Calculations on the band of the antisymmetric N-H stretch of NH2 bonded to Si (one mode per cell) at the reacting site after the step NH3(g) → NH2* + H* (at two bonded surface atoms (bare Si and bare Si)) on otherwise H-covered Si(110) (1.3 nm² cell) with DFT-PBEsol (remark: the product may have lower forms) yield a harmonic frequency of 3485 cm-1. Calculations on the band of the symmetric C-H stretch of CH3 bonded to C (mixed with the symmetric C-H stretch of CH2 bonded to two C; one mode per cell) at the reacting site after the step O-H* + Si(nPr)Cl3 → O-Si(nPr)Cl2* + HCl on OH-terminated α-cristobalite SiO$_{2}$(101) with 4.9 single Si-OH groups per nm² (A$_{cell}$ = 1.6 nm²) with DFT-PBEsol (remark: such values missed their lab check in r2SCAN+rVV10; the product may have lower forms) yield a harmonic frequency of 2947 cm-1.